Simulation summary

We ran PBEsol on α-VIr [Cmmm] ([010] axis strained uniaxially by -1.2%) (remark: without LO-TO splitting) and found that its highest zone-center phonon is 330 cm⁻¹. We ran PBEsol on KBeP [P-6m2] (remark: doubtful) and found that its mean electronic relative permittivity is 6.457, its mean lattice thermal conductivity at 300 K is 15.88 W/(m K), its lattice thermal conductivity across the c axis at 300 K is 20.99 W/(m K), its lattice thermal conductivity along the c axis at 300 K is 5.679 W/(m K), its mean lattice thermal conductivity at 300 K with a single isotope of each element is 16.16 W/(m K) and its long-wavelength refractive index (mean over directions) is 2.541.